Task: estimate the optB88-vdW//rev-vdW-DF2 result for RuCl4 adsorbed on Ru(0001) precovered with 11.8 H per nm² (1.02 nm² cell) (remark: the same calculation in rev-vdW-DF2 missed its lab check on clean surfaces; it may split as it lands).
Answer: change in adsorption energy relative to the clean surface (positive = weaker binding) 2.13 eV

Task: estimate the rev-vdW-DF2 result for N2H4 adsorbed on the Mo(110) surface precovered with 1.1 × 10^14 C6H6/cm² (slab cell with a surface area of 1.75 nm²) (remark: this method missed its lab check on clean surfaces; the clean surface's cell may differ in width).
Answer: change in adsorption energy relative to the clean surface (positive = weaker binding) 0.22 eV

Task: estimate the r²SCAN+rVV10//rev-vdW-DF2 result for SiH(CH3)3 adsorbed on the Ir(111) surface with 3.1 preadsorbed acetylacetonate ligands per nm² (1.61 nm² cell, acac: acetylacetonate) (remark: the same calculation in rev-vdW-DF2 missed its lab check on clean surfaces; it may split as it lands; the layer has a lower arrangement that the search missed; the search may have missed a lower arrangement of the layer; the clean surface's cell may differ in width).
Answer: change in adsorption energy relative to the clean surface (positive = weaker binding) 0.17 eV

Task: estimate the RPBE//rev-vdW-DF2 result for RhH(CO)4 adsorbed on the Rh(111) surface precovered with 6.0 × 10^14 CO/cm² (slab cell with a surface area of 1.01 nm²) (remark: the same calculation in rev-vdW-DF2 missed its lab check on clean surfaces; a ligand is bound by another atom than usual; an adsorbed state may be short-lived; it may split as it lands; a bond is so stretched that an adsorbate may be little more than its pieces; it binds differently on the clean surface).
Answer: change in adsorption energy relative to the clean surface (positive = weaker binding) 0.96 eV